optB88-vdW//rev-vdW-DF2 predicts that the reaction Ir(acac)(CO)2(g) + AlH(CH3)2(g) → IrAl(s) + CH3C(O)CHCCH2(g) + 1/3 CH3CCH(g) + 3 CO(g) + 10/3 H2(g) (acac: acetylacetonate) (remark: this method missed its lab check, putting depositions too far uphill) has an E_elec(products) − E_elec(reactants) of 3.81 eV, a free energy of reaction, ΔGr, at 200 °C and a partial pressure of 1 bar for each gas of -0.46 eV, a free energy of reaction, ΔGr, at 300 °C and a partial pressure of 1 bar for each gas of -1.20 eV and a free energy of reaction, ΔGr, at 400 °C and a partial pressure of 1 bar for each gas of -1.94 eV.

RPBE//rev-vdW-DF2 predicts that the reaction 4 Zn(C2H5)2(g) + MoCl4(g) → Mo(s) + 4 Zn(C2H5)Cl(g) + 4 C2H4(g) + 2 H2(g) (remark: this method missed its lab check, putting depositions too far uphill) has an E_elec(products) − E_elec(reactants) of -0.12 eV, a free energy of reaction, ΔGr, at 200 °C and a partial pressure of 1 bar for each gas of -3.81 eV, a free energy of reaction, ΔGr, at 300 °C and a partial pressure of 1 bar for each gas of -4.46 eV and a free energy of reaction, ΔGr, at 400 °C and a partial pressure of 1 bar for each gas of -5.11 eV.

rev-vdW-DF2 predicts that the reaction Rh(CH2CHCH2)(CO)2(g) + 17/2 O3(g) → Rh(s) + 3 CO2(g) + 2 CO(g) + 17/2 O2(g) + 5/2 H2O(g) (remark: this method missed its lab check, putting depositions too far uphill) has an E_elec(products) − E_elec(reactants) of -27.99 eV, a free energy of reaction, ΔGr, at 200 °C and a partial pressure of 1 bar for each gas of -32.24 eV, a free energy of reaction, ΔGr, at 300 °C and a partial pressure of 1 bar for each gas of -33.14 eV and a free energy of reaction, ΔGr, at 400 °C and a partial pressure of 1 bar for each gas of -34.02 eV.

r2SCAN+rVV10//rev-vdW-DF2 predicts that the reaction 3 IrF6(g) + 19/6 Si3H8(g) → Ir3Si5(s) + 9/2 SiF4(g) + 38/3 H2(g) (remark: this method missed its lab check, putting depositions too far uphill) has an E_elec(products) − E_elec(reactants) of -49.36 eV, a free energy of reaction, ΔGr, at 200 °C and a partial pressure of 1 bar for each gas of -54.74 eV, a free energy of reaction, ΔGr, at 300 °C and a partial pressure of 1 bar for each gas of -55.76 eV and a free energy of reaction, ΔGr, at 400 °C and a partial pressure of 1 bar for each gas of -56.79 eV.

optB88-vdW//rev-vdW-DF2 gives the reaction of gaseous NbI5 with 13/2 Si2H6(g) to give solid NbSi2, 5/4 SiI4(g) and 39/4 SiH4(g) (remark: this method missed its lab check, putting depositions too far uphill) an E_elec(products) − E_elec(reactants) of -2.27 eV, a free energy of reaction, ΔGr, at 200 °C and a partial pressure of 1 bar for each gas of -3.83 eV, a free energy of reaction, ΔGr, at 300 °C and a partial pressure of 1 bar for each gas of -4.12 eV and a free energy of reaction, ΔGr, at 400 °C and a partial pressure of 1 bar for each gas of -4.38 eV.

optB88-vdW//rev-vdW-DF2 gives the reaction Pt(acac)2(g) + 1/2 Si2H6(g) → PtSi(s) + 2 CH3C(O)CHCCH2(g) + 1/2 H2(g) + 2 H2O(g) (acac: acetylacetonate) (remark: this method missed its lab check, putting depositions too far uphill) an E_elec(products) − E_elec(reactants) of 0.96 eV, a free energy of reaction, ΔGr, at 200 °C and a partial pressure of 1 bar for each gas of -1.64 eV, a free energy of reaction, ΔGr, at 300 °C and a partial pressure of 1 bar for each gas of -2.15 eV and a free energy of reaction, ΔGr, at 400 °C and a partial pressure of 1 bar for each gas of -2.66 eV.

RPBE//rev-vdW-DF2 gives the reaction ScCp2Cl(g) + 2 [AlI3]2(g) + 7 H2(g) → Al3Sc(s) + AlCl(g) + 2 CpH(g) + 12 HI(g) (remark: this method missed its lab check, putting depositions too far uphill) an E_elec(products) − E_elec(reactants) of 14.41 eV, a free energy of reaction, ΔGr, at 200 °C and a partial pressure of 1 bar for each gas of 10.30 eV, a free energy of reaction, ΔGr, at 300 °C and a partial pressure of 1 bar for each gas of 9.52 eV and a free energy of reaction, ΔGr, at 400 °C and a partial pressure of 1 bar for each gas of 8.76 eV.

rev-vdW-DF2 gives the reaction Ru(acac)2(CO)2(g) + 8 O2(g) → Ru(s) + 10 CO2(g) + 2 CO(g) + 7 H2(g) (acac: acetylacetonate) (remark: this method missed its lab check, putting depositions too far uphill) an E_elec(products) − E_elec(reactants) of -27.88 eV, a free energy of reaction, ΔGr, at 200 °C and a partial pressure of 1 bar for each gas of -35.12 eV, a free energy of reaction, ΔGr, at 300 °C and a partial pressure of 1 bar for each gas of -36.36 eV and a free energy of reaction, ΔGr, at 400 °C and a partial pressure of 1 bar for each gas of -37.61 eV.

RPBE//rev-vdW-DF2 gives the reaction Ir(CH2CHCH2)3(g) + 51/4 O2(g) → Ir(s) + 9 CO2(g) + 15/2 H2O(g) (remark: this method missed its lab check, putting depositions too far uphill) an E_elec(products) − E_elec(reactants) of -53.78 eV, a free energy of reaction, ΔGr, at 200 °C and a partial pressure of 1 bar for each gas of -55.03 eV, a free energy of reaction, ΔGr, at 300 °C and a partial pressure of 1 bar for each gas of -55.37 eV and a free energy of reaction, ΔGr, at 400 °C and a partial pressure of 1 bar for each gas of -55.71 eV.

optB88-vdW//rev-vdW-DF2 gives the reaction TiCpCl3(g) + 3 AlH3(N(CH3)3)(g) → TiAl(s) + AlCp(g) + AlCl3(g) + 3 N(CH3)3(g) + 9/2 H2(g) (remark: this method missed its lab check, putting depositions too far uphill) an E_elec(products) − E_elec(reactants) of 2.25 eV, a free energy of reaction, ΔGr, at 200 °C and a partial pressure of 1 bar for each gas of -1.27 eV, a free energy of reaction, ΔGr, at 300 °C and a partial pressure of 1 bar for each gas of -1.94 eV and a free energy of reaction, ΔGr, at 400 °C and a partial pressure of 1 bar for each gas of -2.61 eV.

optB88-vdW//rev-vdW-DF2 gives the reaction CoCp(CO)2(g) + 16/7 Al(CH3)3(g) → CoAl(s) + 9/7 Al(CH3)2Cp(g) + 2 CO(g) + 20/7 CH4(g) (remark: this method missed its lab check, putting depositions too far uphill) an E_elec(products) − E_elec(reactants) of -0.89 eV, a free energy of reaction, ΔGr, at 200 °C and a partial pressure of 1 bar for each gas of -2.25 eV, a free energy of reaction, ΔGr, at 300 °C and a partial pressure of 1 bar for each gas of -2.52 eV and a free energy of reaction, ΔGr, at 400 °C and a partial pressure of 1 bar for each gas of -2.78 eV.

rev-vdW-DF2 predicts that the reaction WO2Cl2(g) + 5 SiH3CH3(g) → WSi2(s) + SiCl2(g) + 2 SiO(g) + 15/2 H2(g) + 5 CH3(g) (remark: this method missed its lab check, putting depositions too far uphill) has an E_elec(products) − E_elec(reactants) of 12.92 eV, a free energy of reaction, ΔGr, at 200 °C and a partial pressure of 1 bar for each gas of 6.25 eV, a free energy of reaction, ΔGr, at 300 °C and a partial pressure of 1 bar for each gas of 5.05 eV and a free energy of reaction, ΔGr, at 400 °C and a partial pressure of 1 bar for each gas of 3.83 eV.

RPBE//rev-vdW-DF2 gives the reaction Cu(dmap)2(g) + 4 [AlH(CH3)2]2(g) → CuAl2(s) + 2 Al(dmap)(CH3)2(g) + 4 Al(CH3)3(g) + 4 H2(g) (dmap: 1-dimethylamino-2-propoxide) (remark: this method missed its lab check, putting depositions too far uphill) an E_elec(products) − E_elec(reactants) of -2.61 eV, a free energy of reaction, ΔGr, at 200 °C and a partial pressure of 1 bar for each gas of -6.04 eV, a free energy of reaction, ΔGr, at 300 °C and a partial pressure of 1 bar for each gas of -6.69 eV and a free energy of reaction, ΔGr, at 400 °C and a partial pressure of 1 bar for each gas of -7.35 eV.

RPBE//rev-vdW-DF2 predicts that the reaction TiF4(g) + 5/2 [AlI3]2(g) + 13/2 H2(g) → Al3Ti(s) + 2 AlF2I(g) + 13 HI(g) (remark: this method missed its lab check, putting depositions too far uphill) has an E_elec(products) − E_elec(reactants) of 12.62 eV, a free energy of reaction, ΔGr, at 200 °C and a partial pressure of 1 bar for each gas of 8.48 eV, a free energy of reaction, ΔGr, at 300 °C and a partial pressure of 1 bar for each gas of 7.72 eV and a free energy of reaction, ΔGr, at 400 °C and a partial pressure of 1 bar for each gas of 6.97 eV.

r2SCAN+rVV10//rev-vdW-DF2 gives the reaction Ru(EtCp)2(g) + 1/2 [AlH(CH3)2]3(g) → RuAl(s) + 1/2 Al(CH3)3(g) + 2 cyclo[C(CHCH3)CHCHCHCH](g) + H2(g) + 3/2 CH4(g) (remark: this method missed its lab check, putting depositions too far uphill) an E_elec(products) − E_elec(reactants) of 1.05 eV, a free energy of reaction, ΔGr, at 200 °C and a partial pressure of 1 bar for each gas of -1.65 eV, a free energy of reaction, ΔGr, at 300 °C and a partial pressure of 1 bar for each gas of -2.15 eV and a free energy of reaction, ΔGr, at 400 °C and a partial pressure of 1 bar for each gas of -2.65 eV.

optB88-vdW//rev-vdW-DF2 predicts that the reaction Ni(acac)2(g) + 3 H2(g) + 2 SiH4(g) → NiSi2(s) + 5 C2H4(g) + 4 H2O(g) (acac: acetylacetonate) (remark: this method missed its lab check, putting depositions too far uphill) has an E_elec(products) − E_elec(reactants) of -0.32 eV, a free energy of reaction, ΔGr, at 200 °C and a partial pressure of 1 bar for each gas of -2.27 eV, a free energy of reaction, ΔGr, at 300 °C and a partial pressure of 1 bar for each gas of -2.83 eV and a free energy of reaction, ΔGr, at 400 °C and a partial pressure of 1 bar for each gas of -3.36 eV.

RPBE//rev-vdW-DF2 predicts that the reaction 5 Al3Sc(s) + [Al(N(CH3)2)3]2(g) → 4 Al4C3(s) + AlN(s) + 5 ScN(s) + 18 H2(g) (remark: this method missed its lab check, putting depositions too far uphill) has an E_elec(products) − E_elec(reactants) of -4.86 eV, a free energy of reaction, ΔGr, at 200 °C and a partial pressure of 1 bar for each gas of -17.83 eV, a free energy of reaction, ΔGr, at 300 °C and a partial pressure of 1 bar for each gas of -19.65 eV and a free energy of reaction, ΔGr, at 400 °C and a partial pressure of 1 bar for each gas of -21.53 eV.

optB88-vdW//rev-vdW-DF2 predicts that the reaction 3/4 WSi2(s) + WOF4(g) → 1/2 SiO2(s) + 7/4 W(s) + SiF4(g) (remark: this method missed its lab check, putting depositions too far uphill) has an E_elec(products) − E_elec(reactants) of -4.31 eV, a free energy of reaction, ΔGr, at 200 °C and a partial pressure of 1 bar for each gas of -4.08 eV, a free energy of reaction, ΔGr, at 300 °C and a partial pressure of 1 bar for each gas of -4.05 eV and a free energy of reaction, ΔGr, at 400 °C and a partial pressure of 1 bar for each gas of -4.01 eV.

r2SCAN+rVV10//rev-vdW-DF2 gives the reaction 2 TaBr5(g) + 13/2 [AlH(CH3)2]2(g) → Ta2Al(s) + 5 Al(CH3)3(g) + 4 Al(CH3)2Br(g) + 3 Al(CH3)Br2(g) + 13/2 H2(g) (remark: this method missed its lab check, putting depositions too far uphill) an E_elec(products) − E_elec(reactants) of 0.45 eV, a free energy of reaction, ΔGr, at 200 °C and a partial pressure of 1 bar for each gas of -7.20 eV, a free energy of reaction, ΔGr, at 300 °C and a partial pressure of 1 bar for each gas of -8.68 eV and a free energy of reaction, ΔGr, at 400 °C and a partial pressure of 1 bar for each gas of -10.16 eV.

RPBE//rev-vdW-DF2 predicts that the reaction 13/15 Al3Ta(s) + TaF5(g) → 14/15 Ta2Al(s) + 5/3 AlF3(s) (remark: this method missed its lab check, putting depositions too far uphill) has an E_elec(products) − E_elec(reactants) of -3.37 eV, a free energy of reaction, ΔGr, at 200 °C and a partial pressure of 1 bar for each gas of -2.15 eV, a free energy of reaction, ΔGr, at 300 °C and a partial pressure of 1 bar for each gas of -1.91 eV and a free energy of reaction, ΔGr, at 400 °C and a partial pressure of 1 bar for each gas of -1.67 eV.

optB88-vdW//rev-vdW-DF2 gives the reaction 2 Rh(Me-amd)(CO)2(g) + 9 AlH3(N(CH3)3)(g) → Rh2Al9(s) + 2 CH3NC(CH3)NCH2(g) + 9 N(CH3)3(g) + 4 CO(g) + 29/2 H2(g) (Me-amd: N,N'-dimethylacetamidinate) (remark: this method missed its lab check, putting depositions too far uphill) an E_elec(products) − E_elec(reactants) of 1.16 eV, a free energy of reaction, ΔGr, at 200 °C and a partial pressure of 1 bar for each gas of -10.74 eV, a free energy of reaction, ΔGr, at 300 °C and a partial pressure of 1 bar for each gas of -12.99 eV and a free energy of reaction, ΔGr, at 400 °C and a partial pressure of 1 bar for each gas of -15.26 eV.

r2SCAN+rVV10//rev-vdW-DF2 gives the reaction Co(Me-amd)2(g) + 2 SiH4(g) → CoSi2(s) + HMe-amd(g) + CH3NCNCH3(g) + 1/2 C2H4(g) + 4 H2(g) (HMe-amd: N,N'-dimethylacetamidine, Me-amd: N,N'-dimethylacetamidinate) (remark: this method missed its lab check, putting depositions too far uphill) an E_elec(products) − E_elec(reactants) of -1.01 eV, a free energy of reaction, ΔGr, at 200 °C and a partial pressure of 1 bar for each gas of -3.13 eV, a free energy of reaction, ΔGr, at 300 °C and a partial pressure of 1 bar for each gas of -3.54 eV and a free energy of reaction, ΔGr, at 400 °C and a partial pressure of 1 bar for each gas of -3.95 eV.

r2SCAN+rVV10//rev-vdW-DF2 predicts that the reaction Co(acac)3(g) + SiCl4(g) + 7/2 H2(g) → CoSi(s) + 6 C2H4(g) + 3 CO2(g) + 4 HCl(g) (acac: acetylacetonate) (remark: this method missed its lab check, putting depositions too far uphill) has an E_elec(products) − E_elec(reactants) of 7.11 eV, a free energy of reaction, ΔGr, at 200 °C and a partial pressure of 1 bar for each gas of 0.93 eV, a free energy of reaction, ΔGr, at 300 °C and a partial pressure of 1 bar for each gas of -0.29 eV and a free energy of reaction, ΔGr, at 400 °C and a partial pressure of 1 bar for each gas of -1.49 eV.

r2SCAN+rVV10//rev-vdW-DF2 gives the reaction Ta((CH3)3CN)(N(CH3)2)3(g) + 6 Al(C2H5)3(g) → Al3Ta(s) + 3 Al(N(CH3)2)(C2H5)2(g) + (CH3)3CNH2(g) + 12 C2H4(g) + 5 H2(g) (remark: this method missed its lab check, putting depositions too far uphill) an E_elec(products) − E_elec(reactants) of 9.83 eV, a free energy of reaction, ΔGr, at 200 °C and a partial pressure of 1 bar for each gas of -0.14 eV, a free energy of reaction, ΔGr, at 300 °C and a partial pressure of 1 bar for each gas of -1.92 eV and a free energy of reaction, ΔGr, at 400 °C and a partial pressure of 1 bar for each gas of -3.68 eV.